| formula | space group | system | functional | remark | calculated smallest direct gap [eV] |
|---|---|---|---|---|---|
| As2In3LiTe2 | P-4m2 | - | DFT (r2SCAN) | - | 0.769 |
| CaCdS4Zn2 | Amm2 | uniaxially strained by +1.5% along [100], zero transverse strain | r2SCAN+D4 | - | 2.122 |
| Cl2HK3 | P-3m1 | +1.5% uniaxial deformation along [11-20] | DFT (r2SCAN) | - | 4.689 |
| GeSiSn | C2/m | -2.4% biaxial strain parallel to (100), zero out-of-plane strain | rSCAN | doubtful: the gap is so narrow that the bands may be crossed or inverted | 0.545 |
| K2CuAuO4 | Amm2 | - | DD-r2SCANH | - | 4.237 |
| AlAs4In3 | Pmm2 | - | evGW@r2SCAN | - | 0.841 |
| Br6PdSe2 | P-1 | under 3 GPa | HSE06+D3 | doubtful: it relaxed to a cell whose proportions differ from the given one's by over 8% | 2.178 |
| Al3InN4 | Pmm2 | - | DFT-LDA | - | 2.201 |
| B6P2AsSb3 | P3m1 | - | HISS | - | 1.590 |
| AlCNSi | P3m1 | +1.2% isotropic strain within the (0001) plane | DFT-LDA | - | 4.204 |
| cristobalite-type NOP | I212121 | +1.6% uniaxial deformation along [100] | hybrid DFT (HSE06) | - | 7.253 |
| Sc2SeTe2 | R-3m | shear strain of +0.75% between the [1-100] and [11-20] directions | r2SCAN+rVV10 | - | 1.245 |